SevenNet-0 (machine-learned potential) run on Ti3MoCu3 (space group R3m) (remark: doubtful: it relaxed to a cell whose proportions differ from the given one's by over 8%) finished: wavenumber of the lowest-lying optical phonon at the Brillouin zone centre (negative if imaginary) = 28.32 cm-1
DFT-PBEsol run on zirconium tritelluride (space group P4/mmm) finished: wavenumber of the lowest-lying optical phonon at the Brillouin zone centre (negative if imaginary) = -28.48 cm-1
PET-OMat-S (machine-learned potential) run on YAu5Al2 (space group I4/mmm) finished: wavenumber of the lowest-lying optical phonon at the Brillouin zone centre (negative if imaginary) = 29.68 cm-1
DFT-PBEsol run on InCo2U (space group Fm-3m) finished: wavenumber of the lowest-lying optical phonon at the Brillouin zone centre (negative if imaginary) = -95.06 cm-1